Simulation summary

| Crystal | Space group | Case | Method | Remark | Result |
|---|---|---|---|---|---|
| Ga$_{2}$O$_{3}$ (amorphous) | - | Ga atom (neighbours O at 1.83, 1.85, 1.90, 1.99 and 2.08 Å; nearest metal Ga at 2.69 Å; 4.86 Å from the defect) at an O vacancy holding one H (charge 0; as H on metal; the missing O was bonded to 3 Ga; nearest metals Ga at 1.9 Å, Ga at 2.1 Å, Ga at 2.1 Å, Ga at 3.1 Å and Ga at 3.6 Å) | r2SCAN | a learned potential made the glass; this form is never the stable one in HSE06 | local s spin magnetization inside the PAW sphere 0.007 electrons; p spin population ρ$_{p}$ inside the atom's PAW sphere 0.005 electrons; d spin density integrated over the atom's PAW sphere 0.001 electrons |
| cubic cobalt monoaluminide (CoAl) | No. 221 | P$_{\mathrm{i}}$ diffusion, under 1 bar of P2, as if the solution stayed dilute and no compound formed | PBEsol + harmonic transition-state theory on rescaled r²SCAN geometries and vibrations | not checked against measurements; run without spin, though r2SCAN would give the crystal moments; the small cell strains the interstitial, raising its energy; the small cell strains the saddle, raising its energy | base-10 logarithm of the permeability in atoms per meter per second at 100 °C -44.3; base-10 logarithm of the permeability in atoms per meter per second at 400 °C -16.8; base-10 logarithm of the permeability in atoms per meter per second at 800 °C -4.0 |
| bulk α-PbO2-type (Pbcn) GeO2 | - | - | one-shot HSE06 on r²SCAN+rVV10 orbitals and geometries | not checked against measurements | excess energy over the rutile-type (P42/mnm) bulk crystal 115.0 meV per cation |
| a-InZnO (In:Zn = 2:1) | - | Zn atom (bonded to 4 O at 1.95 to 2.05 Å), defect-free, quenched sample 5 | LAK on r²SCAN geometries | such values missed their lab check; a learned potential made the glass | electric quadrupole interaction constant C_Q(⁶⁷Zn) 13.1 MHz |
| wurtzite zinc monoxide | No. 186 | silver–vacancy complex (Ag$_{\mathrm{Zn}}$–V$_{\mathrm{Zn}}$), charge 0, spin 1/2, about Cs symmetry, nucleus: Zn with 4 O at 1.96 to 1.98 Å, 4.39 Å from the atom with the most spin, mean of 2 alike | HSE06 | - | Voronoi spin population of the atom 0.001 electrons; d-projected spin magnetization within the atom's PAW sphere 0.001 electrons |
| hydroxylated m-HfO$_{2}$($\bar{1}$11) with 2.3 terminal and 2.3 bridging OH groups per nm² | - | band of the bend of OH bonded to two Hf (the higher in wavenumber of 2 such; one mode per cell) at the reacting site before the step O-H* + AlMe3 → O-AlMe2* + CH4, 1.3 nm² cell | PBEsol | not checked against measurements | absolute IR intensity A per cell (E-field perpendicular to the surface) 0.0 km/mol |
| gas-phase formation of Ti(CH$_{3}$O)$_{4}$ and HBr from Ti(CH$_{3}$O)$_{3}$Br and CH$_{3}$OH by protonolysis | - | - | r²SCAN-D4//ωB97X-D3(BJ) | the same calculation in ωB97M-V missed its lab check on transition metals' reaction enthalpies | Δ$_{r}$H(298 K) 35.0 kJ mol⁻¹ |
| cubic boron monoarsenide | No. 216 | bismuth atom occupying a boron lattice site, net spin 0 μB at charge +2 and 1 μB at charge +1 | DD-r²SCAN | such values missed their lab check | vertical emission energy for recombination of a conduction band electron with the defect in charge state +2 1.22 eV; vertical photoionization energy for electron emission from charge state +1 1.39 eV; vertical photoluminescence energy for hole capture at charge +1 0.49 eV; optical ionization energy (vertical) for hole detrapping from charge +2 0.66 eV |
| Ti–O bond scission in Ti(OH)$_{3}$-OTi(OH)$_{3}$, a molecular model of TiO$_{2}$, via acidic hydrolysis with H$_{3}$O⁺ in water | - | 4 further explicit waters, etchant at 1 mol/L, hydrolysis | r²SCAN-D4/SMD//B3LYP-D4 | this method missed its lab check; the metal has fewer neighbors than in many solids, so may react far more easily than its film; the metal may hold too few waters; ωB97M-V's barriers on metals are below measured ones; forms with a further bridge, which can be much lower, were left out | activation free energy at 25 °C (largest rise from the reactants or any earlier minimum) 55.1 kJ mol⁻¹; log10 of the per-bond transition state theory rate in s⁻¹ at 25 °C in 1 M etchant 3.1 |
| gas-phase formation of Sn(CH$_{3}$O)$_{3}$(CH$_{3}$) and CH$_{4}$ from Sn(CH$_{3}$O)$_{2}$(CH$_{3}$)$_{2}$ and CH$_{3}$OH by protonolysis | - | - | ωB97X-D3(BJ) | - | r(Sn–C) of the reacting bond in the first reactant 2.11 Å; first-reactant Mayer bond order for the Sn–C bond that undergoes reaction 1.07; q$_{Hirshfeld}$(Sn) in the first reactant 0.66 e; second reactant's reacting H–O bond length 0.96 Å; H-O Mayer BO (reacting bond, reactant 2) 0.98 |
| amorphous phase of As$_{2}$Se$_{3}$ | - | reaction Se-Se + H2O → Se-OH + H-Se of one molecule with one Se-Se bond, at one 2.46 Å bond picked for a low transition state, with the attacked Se bonded to 1 As and 1 Se, and the leaving Se to 1 As and 1 Se at an angle of 80° to the bond | r²SCAN+rVV10 | not checked against measurements; a learned potential made the glass | pre-reaction complex (PRC) formation energy from the free gas molecule and the empty glass host -0.23 eV |
| wurtzite gallium mononitride | - | beryllium–fluorine complex (Be$_{\mathrm{Ga}}$–F$_{\mathrm{N}}$), net spin 1 μB at charge 0 and 0 μB at charge -1 | HSE06 + one-dimensional multiphonon theory | one charge is never the lowest (negative U); other routes probably dominate; such values missed their lab check badly, and real capture can be far faster | hole-capture cross section of the -1 charge state at 300 K, direct multiphonon process 4.3e-21 cm²; hole-capture cross section of the -1 charge state at 150 K, direct multiphonon process 3.4e-22 cm²; hole-capture cross section of the -1 charge state at 450 K, direct multiphonon process 4.5e-20 cm²; hole capture coefficient C$_{p}$ at 300 K by direct multiphonon capture, initial charge state -1 4.3e-14 cm³/s; local Arrhenius activation energy of the cross-section for capturing a hole at charge -1, near 300 K 0.13 eV |